First-principles data

BaCuVS3 (#63) | DFT (r2SCAN) | heat of formation -1.4 eV per atom
V2Ni2Rh (#12) | DFT (r2SCAN) | mean Bader effective charge Q_B of V 1.00 e | mean Bader effective charge Q_B of Ni -0.51 e | mean Bader effective charge Q_B of Rh -0.99 e